V9O17 (P-1), +1.5% biaxial strain in the (001) plane
functional: PBEsol
total magnetic moment per atom: 0.42 μB/atom